Calculated properties

crystal; symmetry; system; functional; average displacement of first-nearest-neighbor atoms away from the defect site [angstrom]; maximum change in position of a host atom [angstrom]
cadmium mercury telluride (Cd6HgTe7); No. 1; neutral v_Cd defect (site 4 of 6), calculated in a cell of 28 atoms; r2SCAN meta-GGA; -0.224; 0.278
Sr2ZnGa4Al3; P-4m2; neutral Ga vacancy (site 3 of 3), 30-atom cell; r2SCAN meta-GGA; -0.046; 0.081